crystal & system & theory & remark & lower estimate of log10 of the relative uptake rate, Co(0001) vs. SiOCH, at T = 150 °C & upper bound of log_10(r_Co(0001)/r_SiOCH), r = uptake rate, at 150 °C \\
\hline
bare Co(0001) vs. methylated a-SiO2 as a SiOCH model (2.8 nm⁻² Si-CH3, 1.4 nm⁻² OH) & initial uptake of bis(ethylcyclopentadienyl)ruthenium after the inhibitor acetylacetone (enol) (100 Pa; a layer with a one-molecule gap in each cell wherever it stays), gas-phase precursor at a pressure of 10 Pa & transition-state theory on optB88-vdW//r2SCAN+rVV10 (no better than guessing on published processes) & r2SCAN+rVV10 missed its lab check on sticking probabilities; first steps on ideal surfaces, not a film's selectivity; one patch of a glass that a learned potential made; the limits are for a further step that takes 1 s or no time; the slab may have a lower form; this approach missed its lab check on selectivity; uptake on Co(0001) may be too high; uptake on SiOCH may be too high & 14.1 & 17.8 \\